DFT results

CaRh6As4 (P-6m2) (r2SCAN structure) was studied in r2SCAN+SOC + Boltzmann transport with a constant relaxation time (remark: the same calculation in r2SCAN missed its lab check on Hall coefficients for a constant mean free path), where its ordinary weak-field Hall coefficient at 295 K (negative if electron-like) (field along a) equals -2.13 ×10⁻¹⁰ m³/C, its ordinary weak-field Hall coefficient at 295 K (negative if electron-like) (field along c) equals 1.52 ×10⁻¹⁰ m³/C and its ordinary weak-field Hall coefficient at 295 K (negative if electron-like) (averaged over directions) equals -0.916 ×10⁻¹⁰ m³/C. Within PBEsol + Boltzmann transport with electron-phonon scattering, tetragonal lanthanum diiodide (LaI$_{2}$) (I4/mmm, No. 139) (remark: the same calculation in r2SCAN missed its lab check on Hall coefficients for a constant mean free path; without dispersion, so weakly bound layers or chains may lie too far apart; so anisotropic that a polycrystal's value can lie far from the mean; numerically unsure, as it hardly conducts in one direction) is found to have an ordinary weak-field Hall coefficient at 295 K (negative if electron-like) (field along a) of -13.6 ×10⁻¹⁰ m³/C, an ordinary weak-field Hall coefficient at 295 K (negative if electron-like) (field along c) of -0.955 ×10⁻¹⁰ m³/C, an ordinary weak-field Hall coefficient at 295 K (negative if electron-like) (averaged over directions) of -9.38 ×10⁻¹⁰ m³/C and a phonon-limited Hall mobility at 295 K (from the means over directions) of 33 cm²/(V s). hexagonal Ti$_{3}$Rh$_{2}$In$_{3}$ (P$\bar{6}$2m, No. 189) (geometry optimized at the r²SCAN level) was studied in r2SCAN+SOC + Boltzmann transport with a constant relaxation time (remark: the same calculation in r2SCAN missed its lab check on Hall coefficients for a constant mean free path; a component's sign depends on the scattering that is assumed; so anisotropic that a polycrystal's value can lie far from the mean), where its ordinary weak-field Hall coefficient at 295 K (negative if electron-like) (field along a) equals 2.32 ×10⁻¹⁰ m³/C, its ordinary weak-field Hall coefficient at 295 K (negative if electron-like) (field along c) equals -8.43 ×10⁻¹⁰ m³/C and its ordinary weak-field Hall coefficient at 295 K (negative if electron-like) (averaged over directions) equals -1.27 ×10⁻¹⁰ m³/C. Within LAK + Boltzmann transport with a constant mean free path, 6R-CaGe2 (R-3m) (r2SCAN structure) (remark: the same calculation in r2SCAN missed its lab check; the mean Hall coefficient's sign depends on the scattering that is assumed) is found to have an ordinary weak-field Hall coefficient at 295 K (negative if electron-like) (field along a) of -63.1 ×10⁻¹⁰ m³/C, an ordinary weak-field Hall coefficient at 295 K (negative if electron-like) (field along c) of -74.3 ×10⁻¹⁰ m³/C and an ordinary weak-field Hall coefficient at 295 K (negative if electron-like) (averaged over directions) of -66.8 ×10⁻¹⁰ m³/C.